Computed values

compound; symmetry; functional; result
Hf₃RuCu₂; P4/mmm; r²SCAN; heat of formation -0.3 eV atom⁻¹
ordered PdGa₀.₇₅Al₀.₂₅; R3; r²SCAN; "reflectance trough wavelength 720 nm; minimum reflectance of the dip 52 %"
NaPbInCl₆; P3̄1c; r2SCAN+rVV10; "nearest-neighbour In–Cl distance 2.53 Å; nearest-neighbour Na–Cl distance 2.73 Å; nearest-neighbour Pb–Cl distance 2.89 Å"
CsMo₄O₄(P₃O₁₀)(P₂O₇)₂; P1̄; r2SCAN+U shifted to the HSE06 gap; "refractive index n at 30° from [010] (λ = 589 nm) 1.71; 589 nm refractive index for polarization 36° off the c-axis 1.73; refractive index n at 23° from [100] (λ = 589 nm) 1.86"
AgPd₂Br₆; C2/c; r2SCAN+rVV10; "Bader volume averaged over Ag sites 18.6 Å³; Bader volume averaged over Pd sites 17.8 Å³; Bader volume averaged over Br sites 30.3 Å³"
RhGeTe₄; Cmc2₁; r2SCAN+rVV10; "Bader volume averaged over Rh sites 18.2 Å³; Bader volume averaged over Ge sites 18.6 Å³; Bader volume averaged over Te sites 33.3 Å³"
TiVMoMn; F4̄3m; r²SCAN; "Bader volume averaged over Ti sites 10.2 Å³; Bader volume averaged over V sites 11.8 Å³; Bader volume averaged over Mo sites 20.1 Å³; Bader volume averaged over Mn sites 15.5 Å³"
Sr₄OF₆; P4₂/nmc; HSE; "calculated minimum vertical gap between the valence and conduction bands 5.47 eV; calculated fundamental gap including spin–orbit effects 5.47 eV"
FeNi₂; C2/m; r²SCAN; "Fe 3d partial density of states at the Fermi level per eV per Fe atom 0.56; Ni 3d partial density of states at the Fermi level per eV per Ni atom 0.51"
YMgPdPt; F4̄3m; r²SCAN; "lightness (L*) 85; CIELAB a* -5; b* coordinate in CIELAB colour space 24; C* value in CIELAB color space 25"
Mn₁₄FeCo; P4/mmm; r²SCAN; "elastic shear modulus 57.4 GPa; tensile modulus 136 GPa; transverse contraction ratio 0.18; density 6.67 g/cc; bulk modulus (K) 71.1 GPa; A^U 2.2"
Ag₅Te₆; C2/m; r2SCAN+rVV10; "fraction of daylight transmitted by a 10-nm-thick film 62 %; bandwidth of hyperbolic dispersion 0.00 eV; average imaginary part of the interband relative permittivity (800–2500 nm) 47"
LaRu₂SbN; Cmcm; r²SCAN; "real relative permittivity (n² − k²) at 633 nm 5.3; absorptive part ε2 of the complex permittivity for 633 nm light 22"
KPbBiSe₃; P2₁/m; r2SCAN+rVV10; VB1–VB2 splitting 0.07 eV
Ca₄Mg₂Zn₃; C2/m; r²SCAN; volume per atom 27 Å³ per atom
ReTcS4; P-1; r2SCAN+rVV10; "hole effective mass at 15 degrees from the crystallographic c direction 0.89 m_0; mh* (19° from b*) 1.3 m_0; hole effective mass at 15° from the a axis 1.8 m_0"